Computed values

tetragonal NbLuO4 (space group I4_1/amd) by GGA-PBEsol → second-order elastic constant C13 92.17 GPa, second-order elastic constant C33 280.2 GPa, second-order elastic constant C44 13.96 GPa, Hill-averaged Poisson ratio 0.392, aggregate compressional wave velocity VP 5.371 km/s, aggregate shear-wave velocity VS 2.261 km/s
rhombohedral Mg2GeSiO6 (space group R3) by GGA-PBE → second-order elastic constant C13 70.43 GPa, second-order elastic constant C33 300.6 GPa, second-order elastic constant C44 82.40 GPa, Hill-averaged Poisson ratio 0.254, aggregate compressional wave velocity VP 8.565 km/s, aggregate shear-wave velocity VS 4.921 km/s
GaAlWO6 (space group P-421m) by GGA-PBE → second-order elastic constant C13 131.4 GPa, second-order elastic constant C33 440.7 GPa, second-order elastic constant C44 109.7 GPa
rhombohedral CoMnNb2Sb2 (space group R3m) by GGA-PBE → second-order elastic constant C13 115.2 GPa, second-order elastic constant C33 253.7 GPa, second-order elastic constant C44 87.42 GPa, Hill-averaged Poisson ratio 0.293, aggregate compressional wave velocity VP 5.585 km/s, aggregate shear-wave velocity VS 3.023 km/s
hexagonal CrWSe4 (space group P-6m2) by rev-vdW-DF2 → second-order elastic constant C13 11.90 GPa, second-order elastic constant C33 48.23 GPa, second-order elastic constant C44 16.79 GPa
trigonal Al2Co (space group P-3m1), in the ferromagnetic phase by LDA → second-order elastic constant C13 64.04 GPa, second-order elastic constant C33 301.6 GPa, second-order elastic constant C44 53.11 GPa, largest local magnetic moment (spin contribution) 0.250 μB, Hill-averaged Poisson ratio 0.289, aggregate compressional wave velocity VP 6.637 km/s
trigonal AlIn2P2As (space group P3m1) by GGA-PBEsol → second-order elastic constant C13 38.59 GPa, second-order elastic constant C33 131.0 GPa, second-order elastic constant C44 29.69 GPa
trigonal Be5CdSe6 (space group P3m1) by GGA-PBEsol → second-order elastic constant C13 34.89 GPa, second-order elastic constant C33 172.4 GPa, second-order elastic constant C44 31.84 GPa, Hill-averaged Poisson ratio 0.263, aggregate compressional wave velocity VP 5.161 km/s, aggregate shear-wave velocity VS 2.926 km/s